formula & space group & method & result & measured \\
\hline
α-B & R-3m & DFT (r2SCAN) & shear modulus 210 GPa; E 476 GPa; Poisson ratio 0.13; density 2.48 g/cm^3; modulus of hydrostatic compression 215 GPa; elastic anisotropy (universal index) 0.25 & B (phase not stated): shear modulus 201 GPa (ceramic, ultrasonic velocity), Young's modulus 400 GPa (fiber), Poisson's ratio 0.089, bulk modulus 187 GPa; B (rhombohedral, R-3m): density 2.3 g/cm³ (293 K) \\
BaIr$_{2}$Ga$_{2}$ & Fddd & DFT (r2SCAN) & magnitude of e²qQ/h at the Ga site 56.1 MHz; position of the highest-frequency peak in the gallium NQR spectrum 30.7 MHz & - \\
Zr$_{3}$SiN & Cmcm & DFT (r2SCAN) & stiffness coefficient c$_{11}$ 269 GPa; stiffness coefficient c$_{12}$ 126 GPa; stiffness coefficient c$_{13}$ 111 GPa; stiffness coefficient c$_{22}$ 249 GPa; stiffness coefficient c$_{23}$ 105 GPa; stiffness coefficient c$_{33}$ 335 GPa & - \\
BaGeTeO$_{6}$ & P$\bar{3}$1c & DFT (r2SCAN) & shear modulus 49.4 GPa; E 128 GPa; Poisson ratio 0.30; density 5.44 g/cm^3; modulus of hydrostatic compression 100 GPa; elastic anisotropy (universal index) 1.3 & - \\
NaScIn2Br6 & R3 & r²SCAN+rVV10 shifted to the HSE06 gap & real part of the refractive index at 589 nm with the electric field perpendicular to c 2.18; refractive index n$_{c}$ at 589 nm 2.13 & - \\
CaGa$_{2}$Te$_{4}$ & I$\bar{4}$ & r²SCAN+rVV10 & shear modulus 11.1 GPa; E 28.7 GPa; Poisson ratio 0.30; density 4.99 g/cm^3; modulus of hydrostatic compression 20.0 GPa; elastic anisotropy (universal index) 2.0 & - \\
Rb2Y2PtO6 & C2/m & r²SCAN+SOC & spin splitting ΔE$_{VB}$ 0.00 meV; valence-band spin-splitting constant 0.00 eV Å; magnitude of the conduction-band spin splitting 0.00 meV; conduction-band spin-splitting coefficient α 0.00 eV Å & - \\
Y$_{3}$CrAl$_{3}$Si$_{2}$ & P$\bar{6}$2m & DFT (r2SCAN) & 4d-projected local density of states at the Fermi level per eV per yttrium atom 0.35; 3d-projected local density of states at the Fermi level per eV per chromium atom 0.56; 3p-projected local density of states at the Fermi level per eV per aluminum atom 0.15; 3p-projected local density of states at the Fermi level per eV per silicon atom 0.089 & - \\